Computed values

Q: What does BEEF-vdW give for HfZrCu2Ga2 [P-6m2] (+1% uniaxial strain along [0001], other dimensions held)?
A: The density of states within about 0.4 eV of the Fermi level is 0.688 states/eV per atom, the energy relative to the unstrained cell is 0.671 meV/atom and the uniaxial stress, positive in tension is 1.355 GPa.

Q: What does r2SCAN+rVV10 give for LaLu5Ru4Ni2 [I4/mmm]?
A: The density of states within about 0.4 eV of the Fermi level is 0.460 states/eV per atom.

Q: What does PBEsol give for LiNi5 [R32] (ferromagnetic (10-10) sheets with alternating magnetization)?
A: The density of states within about 0.4 eV of the Fermi level is 1.942 states/eV per atom, the largest spin moment on one atom is 0.139 μB and the energy relative to the ferromagnetic start is 34.30 meV per Ni atom.

Task: estimate the r2SCAN result for SrPtGa [P213].
Answer: density of states within about 0.4 eV of the Fermi level 0.469 states/eV per atom

Q: What does AM05 give for La4Ni6Rh2SiGe7 [I-42m]?
A: The density of states within about 0.4 eV of the Fermi level is 0.625 states/eV per atom.

Task: estimate the PBEsol result for HgSnBi2 [P4/mmm].
Answer: density of states within about 0.4 eV of the Fermi level 0.564 states/eV per atom

Q: What does PBEsol give for W2CoIr [Pmma] (biaxially strained by -0.75% in the (010) plane)?
A: The density of states within about 0.4 eV of the Fermi level is 0.771 states/eV per atom, the energy relative to the unstrained cell is 3.412 meV/atom and the mean in-plane stress, positive in tension is -5.077 GPa.

Task: estimate the PBEsol result for ScTiNi [Pnma].
Answer: density of states within about 0.4 eV of the Fermi level 0.865 states/eV per atom, shear modulus (Hill average) 40.29 GPa, Young's modulus (Hill average) 108.2 GPa, Poisson's ratio (Hill average) 0.342, longitudinal speed of sound in a polycrystal 5.716 km/s and transverse speed of sound in a polycrystal 2.798 km/s

Q: What does PBEsol give for LiMg3Hf4Co6 [Pm] (remark: doubtful: the average over energy may be far from the value at the Fermi level itself, and can even change the other way)?
A: The density of states within about 0.4 eV of the Fermi level is 0.799 states/eV per atom.

Task: estimate the PBEsol result for LaCu7O12 [Im-3].
Answer: density of states within about 0.4 eV of the Fermi level 0.472 states/eV per atom

Task: estimate the HSEsol result for Pd20AgAu3 [I4/mmm].
Answer: density of states within about 0.4 eV of the Fermi level 0.973 states/eV per atom

Q: What does LDA give for Zr8C4O [P-4m2] (biaxially strained by +1% in the (001) plane)?
A: The density of states within about 0.4 eV of the Fermi level is 0.569 states/eV per atom.

Task: estimate the PBEsol+SOC result for Cu9Ni2Au [P4/mmm] (on the lattice of Pd9Ni2Au).
Answer: density of states within about 0.4 eV of the Fermi level 0.724 states/eV per atom

Task: estimate the LDA+U result for CuMoSe4 [P-1].
Answer: density of states within about 0.4 eV of the Fermi level 0.507 states/eV per atom

Task: estimate the HSE06 result for Fe8Pt6CoPd [P-1] (at 5 GPa).
Answer: density of states within about 0.4 eV of the Fermi level 0.209 states/eV per atom, spin polarisation near the Fermi level -19.81 % and largest spin moment on one atom 3.558 μB

Task: estimate the r2SCAN+SOC result for Ti6RuTeSe [P-6].
Answer: density of states within about 0.4 eV of the Fermi level 0.877 states/eV per atom

Q: What does HSE06 give for Sn2Ti2S3Te5 [P3m1]?
A: The density of states within about 0.4 eV of the Fermi level is 0.353 states/eV per atom.

Task: estimate the PBEsol result for AgAuAl [Fmm2].
Answer: density of states within about 0.4 eV of the Fermi level 0.246 states/eV per atom

Task: estimate the LDA result for Mn3Pt12Cu [P4/mmm].
Answer: density of states within about 0.4 eV of the Fermi level 0.925 states/eV per atom, spin polarisation near the Fermi level 20.92 % and largest spin moment on one atom 3.796 μB

Task: estimate the MS-B86bl result for La3Ni2N6 [I4/mmm] (external pressure of 3 GPa) (remark: doubtful: the average over energy may be far from the value at the Fermi level itself, and can even change the other way).
Answer: density of states within about 0.4 eV of the Fermi level 0.505 states/eV per atom

Task: estimate the SCAN result for HfZrSe2Te2 [P-3m1] (biaxially strained by +0.5% in the (0001) plane).
Answer: density of states within about 0.4 eV of the Fermi level 0.171 states/eV per atom

Q: What does PBEsol give for FeGaO4 [I4_1md] (biaxially strained by +0.8% in the (001) plane)?
A: The density of states within about 0.4 eV of the Fermi level is 0.337 states/eV per atom, the largest spin moment on one atom is 2.009 μB, the energy relative to the unstrained cell is 1.316 meV/atom and the mean in-plane stress, positive in tension is 2.727 GPa.

Task: estimate the r2SCAN+SOC result for LuNi2Ge2 [I4/mmm].
Answer: density of states within about 0.4 eV of the Fermi level 0.634 states/eV per atom

Task: estimate the rev-vdW-DF2 result for TaSn2PtS8 [P2/m] (biaxially strained by +0.5% in the (001) plane) (remark: doubtful: the average over energy may be far from the value at the Fermi level itself, and can even change the other way).
Answer: density of states within about 0.4 eV of the Fermi level 0.247 states/eV per atom

Q: What does r2SCAN give for V7W5 [Cmmm] (fixed Ta7W5 cell)?
A: The density of states within about 0.4 eV of the Fermi level is 1.291 states/eV per atom.

Task: estimate the revTPSS result for HfZrC2 [P-6m2].
Answer: density of states within about 0.4 eV of the Fermi level 0.183 states/eV per atom

Q: What does r2SCAN give for Ag2CuAsSe4 [Ama2]?
A: The density of states within about 0.4 eV of the Fermi level is 0.507 states/eV per atom.

Task: estimate the OFR2 result for NbMo3SSe7 [P3m1] (biaxially strained by +1.6% in the (0001) plane).
Answer: density of states within about 0.4 eV of the Fermi level 0.231 states/eV per atom

Task: estimate the r2SCAN result for Fe9O10 [P-1] (remark: not the ground state).
Answer: density of states within about 0.4 eV of the Fermi level 0.308 states/eV per atom, spin polarisation near the Fermi level -99.96 % and largest spin moment on one atom 3.752 μB

Q: What does rev-vdW-DF2 give for TaPtSe4 [P-3m1] (P-3m1 chemical order, 50% hetero-pairs) (remark: doubtful: the cell's symmetry or starting geometry may have kept it from a lower structure)?
A: The density of states within about 0.4 eV of the Fermi level is 0.471 states/eV per atom and the energy relative to the P-3m1 order with 0% unlike pairs is 65.42 meV/atom.

Task: estimate the mBEEF result for Ti2Ir [Fd-3m] (biaxially strained by +2.4% in the (111) plane).
Answer: density of states within about 0.4 eV of the Fermi level 1.093 states/eV per atom

Task: estimate the r2SCAN result for Pd6MnNiS8 [P2/m] (+1% uniaxial strain along [100]).
Answer: density of states within about 0.4 eV of the Fermi level 0.255 states/eV per atom, spin polarisation near the Fermi level 2.58 %, largest spin moment on one atom 3.980 μB, energy relative to the unstrained cell 0.489 meV/atom and uniaxial stress, positive in tension 0.959 GPa